DFT results

PBEsol+D3 gives a sheet of B7N4P3 [Cm] (1 layer) a calculated lowest direct band-gap energy E_dir of 1.235 eV.
DFT (r2SCAN) predicts that a CoVSi(11-20) slab [P63mc] (3.9 Å thick film) has a mean density of states in a window of roughly ±0.2 eV centred on E_F of 0.790 states/eV per atom.
r2SCAN+SOC gives a neutral Te vacancy in Zr2BTe [P63/mmc] (32-atom simulation cell, with respect to the elemental phases) a formation energy E_f of 3.37 eV.
r2SCAN+rVV10 predicts that a neutral Mn vacancy in a sheet of MnCa2I6 (calculated in a cell of 36 atoms) has a work function of 6.56 eV.
DFT-PBEsol gives ScCaSe2 [R-3m] a mean atomic volume of 22.0 A^3/atom.
hybrid DFT (HSE06) predicts that a Ni2CoMoSi5(010) slab [Imm2] (5.7 Å thick film) has a work function of 4.72 eV.
DFT (r2SCAN) predicts that the (100) surface of Al5P3As2 [C2] (13.2 Å film) has an E_surf of 1.62 J m-2.
DFT (r2SCAN) gives AgCu2Ni4Co5 [Cm] a mean atomic volume of 11.4 A^3/atom.
DFT (r2SCAN) gives Cs2AcBiTe4 [P2/m] a heat of formation of -1.25 eV atom⁻¹.
DFT-PBEsol predicts that the (0001) surface of Au6GeBi2 [P-3m1] (5.8 Å film) has an E_surf of 0.70 J m-2.
hybrid DFT (HSE06) predicts that RhFeS4 [P21/c] has a mean density of states in a window of roughly ±0.4 eV centred on E_F of 0.514 states/eV per atom.
hybrid DFT (HSE06) gives an In2CuLa(001) slab [Cmcm] (10.9 Å thick film) (remark: doubtful: it includes the strain energy of another functional's geometry) an E_surf of 1.05 J m-2.
DFT-PBEsol gives the (10-10) surface of TiTaAl [P63/mmc] (15.8 Å film) a calculated energy band gap of 0.00 eV.
DFT-PBEsol gives Sb incorporated on the Zn sublattice (site 4 of 5) in ordered Mg0.125Hg0.25Zn0.625S [P3m1] (substitution level 1/15) (remark: doubtful: the moment doesn't fit the electron count, so bands are partly filled on this k-mesh) a total magnetic moment per cell of 0.875 μB and a largest on-site spin moment of 0.232 μB.
r2SCAN+rVV10 gives the (100) surface of TiCoGe [Pnma] (12.3 Å film) a mean density of states in a window of roughly ±0.2 eV centred on E_F of 0.507 states/eV per atom.
DFT-PBEsol predicts that the (100) surface of Y2RhSi2 [P4/mbm] (6.5 Å film) has an E_surf of 1.67 J m-2.
PBEsol+DMFT predicts that Fe substituting for Hg in montroydite (HgO) [Pnma] (1 in 16) has a long-time d-shell moment in the paramagnet (maximum over sites) of 4.713 μB and a largest instantaneous d-shell magnetic moment of 4.742 μB.
DFT (r2SCAN) predicts that a GaTi(001) slab [I41/amd] (14.4 Å thick film) has a mean density of states in a window of roughly ±0.2 eV centred on E_F of 0.570 states/eV per atom.
EAM (force field) gives Ni6Pt2Fe [C2/m] a softest optical mode frequency at q = 0 (negative if unstable) of 80.86 cm-1.
r2SCAN-L predicts that a neutral O vacancy in Sc4CNO2 [I4/mmm] (40-atom cell) has a mean density of states in a window of roughly ±0.4 eV centred on E_F of 0.220 states/eV per atom.
DFT (LDA) gives a HgNa2Se2(100) slab [I4/mmm] (10.6 Å thick film) (remark: doubtful: the gap is so narrow that the bands may be crossed or inverted) a calculated energy band gap of 0.03 eV.
PET-OMat-S (machine-learned potential) predicts that Cd incorporated on the Pd sublattice in Tl2Pd [I4/mcm] (substitution level 1/8) has a ΔE_sub of 0.68 eV.
DFT (LDA) predicts that a Np2NSb(11-20) slab [R-3m] (10.0 Å thick film) has a work function of 3.29 eV.
hybrid DFT (HSE06) gives a Nb2CN(11-20) slab [P63/mmc] (6.2 Å thick film) (remark: doubtful: it includes the strain energy of another functional's geometry) an E_surf of 2.38 J m-2.